Calculated properties

AgZr₄Hf [#123]; HSE06; V/N 22 A^3/atom
ordered MgSnP₁.₅As₀.₅ [#5]; r²SCAN; V/N 26 A^3/atom
KBaSb [P63/mmc]; LDA; ΔHf -1.0 eV atom⁻¹
WIr2Rh [Cmcm]; HSE06; V/N 14 A^3/atom